1. wurtzite ZnO, molybdenum replacing zinc (Mo_Zn), defect charge of +4: HSE06 distance from Mo to O (the nearest O) 1.76 Å, distance from Mo to O (the 2nd to 4th nearest O) 1.77 Å
2. bixbyite In2O3 in Ia-3, Mo on In's site, C2-symmetric In site, charge +3: r²SCAN distance from Mo to O (the 4 nearest O) 1.85 Å, stretching force constant between Mo and O (the 4 nearest O) 15.2 eV/Å², distance from Mo to O (the 5th to 6th nearest O) 2.17 Å, stretching force constant between Mo and O (the 5th to 6th nearest O) 0.5 eV/Å²